r2SCAN+rVV10 predicts that the (10-11) surface of Sr14Sn3As12 in R3 (ending in Sr over As) has a work function Φ of 3.78 eV.

DFT-r2SCAN predicts that the (001) surface of FeGaAl in Pmmm (ending in half a plane of Al over FeGa) has a work function Φ of 4.53 eV.

DFT-r2SCAN gives the (111) surface of GdRu2Al10 in Cmcm (ending in 2 Al over Al) a work function Φ of 4.42 eV.

DFT-r2SCAN gives the (11-20) surface plane of Ir3S8 in R-3 (terminated by S over S and Ir2S2) a work function Φ of 5.52 eV.

DFT-r2SCAN gives the (001) surface plane of SrAu2Al in Pnma (terminated by Au over Al) a work function Φ of 3.44 eV.

DFT-r2SCAN gives the (100) surface of PdSi2 in Cmce (ending in half a plane of Si over Pd) a work function Φ of 4.90 eV.

DFT-r2SCAN predicts that the (100) surface plane of La6N3SeS2 in C2/m (terminated by La over NS) has a work function Φ of 1.86 eV.

DFT-r2SCAN predicts that the (111) surface plane of LaMgZn2 in Fm-3m (terminated by a half-occupied layer of Mg over Zn) has a work function Φ of 3.69 eV.

r2SCAN+rVV10 gives the (100) surface plane of Th3P4-type La3Se4 (terminated by a half-occupied layer of La over 2 Se) a work function Φ of 2.53 eV.

DFT-r2SCAN gives the (001) surface of Y2NiPt3Ge4 in P-4m2 (ending in Pt over 2 Ge) a work function Φ of 4.79 eV.

DFT-r2SCAN gives the (110) surface of Ca19In8N7 in Fm-3m (ending in 3 Ca (out of Ca7N2) over Ca4N2 (out of Ca7N2) and 2 In) a work function Φ of 3.24 eV.

DFT-r2SCAN gives the (001) surface plane of BaPtAuAl5 in Imm2 (terminated by a half-occupied layer of BaAl over 2 Al and Au) a work function Φ of 3.14 eV.

DFT-r2SCAN gives the (001) surface plane of BaMg2Pt in Cmcm (terminated by Mg over BaPt) a work function Φ of 3.17 eV.

DFT-r2SCAN gives the (100) surface plane of CuZnCr4Se8 in F-43m (terminated by 2 Se over Cr2Se2) a work function Φ of 5.75 eV.

DFT-r2SCAN predicts that the (210) surface plane of cubic SrNbO3 (terminated by NbO2 over SrO) has a work function Φ of 3.42 eV.

DFT-r2SCAN gives the (10-10) surface plane of Er5Ge3C in P63/mcm (terminated by Er over Ge) a work function Φ of 3.17 eV.

DFT-r2SCAN predicts that the (111) surface plane of Sr6In2N in Fm-3m (terminated by Sr3In over N) has a work function Φ of 3.11 eV.

DFT-r2SCAN gives the (100) surface plane of ScZr2Ru3 in P4/mmm (terminated by a half-occupied layer of Ru over ScZr2) a work function Φ of 3.86 eV.

DFT-r2SCAN gives the (10-11) surface plane of Nb7S8 in P3m1 (terminated by 2 S over Nb) a work function Φ of 3.79 eV.

DFT-r2SCAN gives the (100) surface plane of YRuB2 in Pnma (terminated by Ru over 2 B) a work function Φ of 4.07 eV.

DFT-r2SCAN predicts that the (101) surface plane of anti-ThCr2Si2-type La2BiO2 (terminated by a half-occupied layer of Bi over O) has a work function Φ of 3.57 eV.

DFT-r2SCAN predicts that the (041) surface plane of Tb2RuB6 in Pbam (terminated by B over 2 B) has a work function Φ of 3.72 eV.

DFT-r2SCAN predicts that the (11-21) surface plane of h-ScRuSi (terminated by 2 Si over 2 Sc) has a work function Φ of 4.01 eV.

DFT-r2SCAN predicts that the (100) surface plane of VNiGe in Pnma (terminated by V over Ni) has a work function Φ of 3.82 eV.